DFT results

| Crystal | System | Theory | Remark | Stable charge state across the band gap of bixbyite In₂O₃ [e] |
|---|---|---|---|---|
| near-interfacial (V_O + F) defect in the a-Al₂O₃/bixbyite In₂O₃(001) heterostructure | 0.0 Å from interface 1, on the bixbyite In₂O₃ side | HISS | one site in one model; shallow levels aren't counted | 1 |